Calculated properties

Q: What does r²SCAN give for a neutral O vacancy defect (next to 2 Ni and 2 Ti) in orthorhombic NiTi2O5 in Cmcm, #63 (48-atom cell)?
A: The M_tot per cell is 10 Bohr magnetons and the maximum site-projected spin moment is 1.657 Bohr magnetons.

Q: What does r²SCAN give for Ir substituting for Al in β-Al2TiO5 in Cmcm (1 in 12)?
A: The substitution energy E_sub is 7.77 eV.

Task: estimate the PET-MAD-S 1.6 (machine-learned potential) result for substitutional Cs on the Ba site in trigonal Li2BaCaP2 in P-3m1, #164 (1 in 4).
Answer: substitution energy E_sub 2.44 eV

Task: estimate the r²SCAN result for monoclinic In2AlGa2P4As in Cm, #8.
Answer: formation energy -0.48 eV atom⁻¹

Q: What does PET-OMat-S (machine-learned potential) give for a neutral Ge vacancy in CuGeAsTe in R3m (28-atom cell, from the pure elements)?
A: The ΔE_f is 1.18 eV.

Q: What does r²SCAN give for tetragonal NiAsO4 in I41md, #109?
A: The unit-cell parameter a is 6.234 angstrom, the c lattice constant is 5.712 angstrom, the theoretical density is 5.913 g/cc, the mean distance to the closest neighbouring atom is 1.819 angstrom and the average distance between As and its 6 nearest neighbours is 1.852 angstrom.

Q: What does HSE give for the (100) surface of K2PtH4 in P42/mnm (11.1 Å film)?
A: The EA is 1.34 eV.

Task: estimate the r²SCAN result for monoclinic TiV13Co2 in Cm, #8 (close pair).
Answer: density of states N(E) averaged over approximately E_F ± 0.4 eV 1.252 states/eV per atom

Q: What does r²SCAN give for trigonal MgZnSe2 in P3m1, #156?
A: The unit-cell parameter a is 4.101 angstrom and the c lattice constant is 6.719 angstrom.

Q: What does r²SCAN give for HfPd9Zn2 in P4/mmm?
A: The unit-cell parameter a is 3.930 angstrom and the c lattice constant is 11.64 angstrom.

Q: What does GGA-PBEsol give for a (110)-cut slab of Y3Pt2Ni (about 12 Å thick ({110} on the underlying cubic axes), with Co for the outermost Pt)?
A: The density of states N(E) averaged over approximately E_F ± 0.2 eV is 0.783 states/eV per atom.

Task: estimate the GAM result for Hf substituting for Nb in NbVSb4 in Cm (1 in 6).
Answer: density of states N(E) averaged over approximately E_F ± 0.4 eV 0.438 states/eV per atom

Task: estimate the HSE12s result for a two-dimensional (2D) nanosheet of monoclinic BiIn3Sb2Te9 in Cm, #8 (2 layers) (remark: doubtful).
Answer: ionization potential 5.46 eV

Q: What does HSE give for the (11-20) surface of SrZn3 in R-3m (4.3 Å film)?
A: The calculated bandgap energy is 0.00 eV.

Q: What does optPBE-vdW give for the (110) facet of orthorhombic Ba3LaO4 in Pmn21, #31 (11.5 Å film) (remark: doubtful: it includes the strain energy of another functional's geometry)?
A: The E_surf is 0.30 J/m2.

Task: estimate the r²SCAN result for substitutional Se on the S site in trigonal CsCu3S2 in P-3m1, #164 (1 in 12) (remark: doubtful).
Answer: c lattice constant 6.746 angstrom

Task: estimate the PET-MAD-S 1.6+D3(BJ) (machine-learned potential) result for monoclinic In2Se5 in Cc, #9.
Answer: formation energy -0.47 eV atom⁻¹

Q: What does r²SCAN give for a neutral Cr vacancy defect (6-fold site) in hexagonal Cr3GaC2 in P63/mmc, #194 (48-atom cell)?
A: The mean radial shift ⟨Δr⟩ of the defect's first neighbours (negative if inward) is 0.056 angstrom and the maximum change in position of a host atom is 0.076 angstrom.

Task: estimate the r²SCAN result for a (010)-cut slab of MgTiAu4 (about 9 Å thick ({001} on the underlying tetragonal axes), with Cu for the outermost Au) (remark: doubtful).
Answer: work function Φ 4.51 eV

Task: estimate the PET-OMat-S (machine-learned potential) result for the (101) facet of tetragonal U2SbN2 in I4/mmm, #139 (10.9 Å film).
Answer: E_surf 1.15 J/m2

Q: What does r²SCAN give for the (001) facet of monoclinic Ca4PtAu in C2/c, #15 (8.2 Å film)?
A: The mean distance to the closest neighbouring atom is 2.880 angstrom, the slab thickness between the outermost nuclei is 6.394 angstrom and the shortest nearest-neighbor distance is 2.753 angstrom.

Q: What does GGA-PBEsol give for a (101) film of Ir3Si (about 11 Å thick)?
A: The density of states N(E) averaged over approximately E_F ± 0.2 eV is 0.784 states/eV per atom.

Q: What does HSE06+D3 give for a two-dimensional (2D) nanosheet of rhombohedral Y2CBr2 in R-3m, #166 (3 layers)?
A: The energy of cleavage is 0.19 J/m2.

Task: estimate the r²SCAN result for substitutional Sn on the In site (site 1 of 4) in tetragonal CaY2In9 in P4/mmm, #123 (1 in 18).
Answer: unit-cell parameter a 4.635 angstrom, c lattice constant 13.91 angstrom, average nearest-neighbor distance at the 12-coordinate dopant site 3.299 angstrom and volumetric strain based on volume per atom 0.294 %